| Crystal | Functional | Remark | Result |
|---|---|---|---|
| amorphous Si71B29 (2.301 g/cc) | r2SCAN+rVV10 | a learned potential made the glass | E-modulus 132 GPa; average bond length d_avg 2.169 Å; formation energy 0.315 eV atom⁻¹; hydrostatic pressure -2.2 GPa |
| amorphous As26Ge22P14Se38 | r2SCAN with HSE06's shift | a learned potential made the glass | optical constant n at 1550 nm 3.162 |
| amorphous Ge28Sb12Se60 | r²SCAN | a learned potential made the glass | static dielectric constant ε_0 17.2 |
| amorphous Sb8Te75Se17 | r2SCAN with HSE06's shift | a learned potential made the glass | optical constant n at 1550 nm 4.688 |
| amorphous Si80Ta20 oxide | a learned potential | - | volumetric mass density 3.171 g/cm³; number of atoms per unit volume 64.11 atoms/nm³; average coordination number of the cations 4.224 |
| amorphous La53Nb33Si14 oxide | r2SCAN+rVV10 | a learned potential made the glass | volumetric mass density 5.459 g/cm³; E-modulus 84.4 GPa; average coordination number of the cations 6.43; average bond length d_avg 2.274 Å; formation energy -3.41 eV atom⁻¹ |
| amorphous 53.7SnO2-22In2O3-24.4WO3 (mol%) | r²SCAN | a learned potential made the glass | static dielectric constant ε_0 13.8 |
| amorphous 68.2Al2O3-13.6Nb2O5-18.2HfO2 (mol%) | r2SCAN+rVV10 | a learned potential made the glass | volumetric mass density 4.275 g/cm³; E-modulus 147 GPa; average coordination number of the cations 4.98; average bond length d_avg 1.880 Å; formation energy -3.21 eV atom⁻¹ |
| amorphous Ge32As20Se48 | a learned potential | - | volumetric mass density 4.445 g/cm³; number of atoms per unit volume 35.16 atoms/nm³; average coordination number 2.864 |
| amorphous In18Sn14Te68 | r2SCAN with HSE06's shift | a learned potential made the glass | optical constant n at 1550 nm 4.390 |
| amorphous Co45Fe28B22Sc5 | r²SCAN | a learned potential made the glass | volumetric mass density 7.459 g/cm³; average coordination number 12.2; average bond length d_avg 2.459 Å; formation energy -0.0432 eV atom⁻¹ |
| amorphous 61.6SiO2-12.2P2O5-22.1ZnO-4.1La2O3 (mol%) | r2SCAN with HSE06's shift | a learned potential made the glass | optical constant n at 633 nm 1.570 |
| amorphous 46Al2O3-54MgO (mol%) | r²SCAN | a learned potential made the glass | static dielectric constant ε_0 9.16 |
| amorphous 75.3SiO2-13.5Na2O-4.1P2O5-7.1BaO (mol%) | r²SCAN | a learned potential made the glass | static dielectric constant ε_0 5.70 |
| amorphous 94Ta2O5-6Al2O3 (mol%) | r2SCAN with HSE06's shift | a learned potential made the glass | calculated optical band gap E_g from the Tauc plot 4.70 eV; optical constant n at 633 nm 2.096 |
| amorphous 66.7SnO2-30.8SiO2-2.6In2O3 (mol%) | r2SCAN+rVV10 | a learned potential made the glass | volumetric mass density 5.183 g/cm³; E-modulus 96.0 GPa; average coordination number of the cations 5.23; average bond length d_avg 1.965 Å; formation energy -2.05 eV atom⁻¹ |
| amorphous Ga15Te77Se8 | r2SCAN+rVV10 | a learned potential made the glass | volumetric mass density 5.495 g/cm³; E-modulus 21.4 GPa; average coordination number 2.60; average bond length d_avg 2.719 Å; formation energy -0.0709 eV atom⁻¹ |
| amorphous Hf52La30Ti18 oxide | r2SCAN with HSE06's shift | a learned potential made the glass | calculated optical band gap E_g from the Tauc plot 4.52 eV; optical constant n at 633 nm 2.123 |
| amorphous Hf0.67Mg0.33O1.364N0.204 | r2SCAN+rVV10 | a learned potential made the glass | volumetric mass density 8.106 g/cm³; E-modulus 153 GPa; average coordination number of the cations 5.73; average bond length d_avg 2.090 Å; formation energy -3.24 eV atom⁻¹ |
| amorphous Ge22Te66Se12 | r²SCAN | a learned potential made the glass | static dielectric constant ε_0 24.5 |
| amorphous 75.3SiO2-12.4ZrO2-9.3TiO2-3.1B2O3 (mol%) | r²SCAN | a learned potential made the glass | static dielectric constant ε_0 5.43 |
| amorphous Sn68In18W8Zn6 oxide | r2SCAN+rVV10 | a learned potential made the glass | volumetric mass density 6.662 g/cm³; E-modulus 114 GPa; average coordination number of the cations 5.75; average bond length d_avg 2.071 Å; formation energy -1.79 eV atom⁻¹ |
| amorphous Zr62B38 | r²SCAN | a learned potential made the glass | volumetric mass density 6.082 g/cm³; average coordination number 11.2; average bond length d_avg 2.839 Å; formation energy -0.316 eV atom⁻¹ |
| amorphous As48Ga8In7Se37 | r2SCAN+rVV10 | a learned potential made the glass | volumetric mass density 4.864 g/cm³; E-modulus 28.4 GPa; average coordination number 3.00; average bond length d_avg 2.510 Å; formation energy -0.167 eV atom⁻¹ |
| amorphous 86ZnO-7.5Ga2O3-6.5SnO2 (mol%) | r2SCAN+rVV10 | a learned potential made the glass | volumetric mass density 5.594 g/cm³; E-modulus 97.4 GPa; average coordination number of the cations 4.28; average bond length d_avg 1.973 Å; formation energy -1.64 eV atom⁻¹ |
| amorphous As10Se61Te29 | r2SCAN+rVV10 | a learned potential made the glass | volumetric mass density 4.835 g/cm³; E-modulus 15.3 GPa; average coordination number 2.19; average bond length d_avg 2.524 Å; formation energy 0.0713 eV atom⁻¹ |
| amorphous 86Ta2O5-14La2O3 (mol%) | r2SCAN with HSE06's shift | a learned potential made the glass | calculated optical band gap E_g from the Tauc plot 4.76 eV; optical constant n at 633 nm 2.046 |
| amorphous 91.9ZrO2-5.4Sc2O3-2.7Ta2O5 (mol%) | r2SCAN+rVV10 | a learned potential made the glass | volumetric mass density 5.601 g/cm³; E-modulus 139 GPa; average coordination number of the cations 6.53; average bond length d_avg 2.123 Å; formation energy -3.64 eV atom⁻¹ |
| amorphous Si0.58Al0.28Y0.14O1.258N0.355 | r²SCAN | a learned potential made the glass | formation energy -2.621 eV atom⁻¹ |
| amorphous 67HfO2-33SrO (mol%) | r²SCAN | a learned potential made the glass | static dielectric constant ε_0 16.0 |
| amorphous 44.3HfO2-19.8Al2O3-35.9SiO2 (mol%) | r²SCAN | a learned potential made the glass | static dielectric constant ε_0 9.82 |
| amorphous Si65Ba35 oxynitride with 55% N | r2SCAN with HSE06's shift | a learned potential made the glass | calculated optical band gap E_g from the Tauc plot 3.90 eV; optical constant n at 633 nm 1.879 |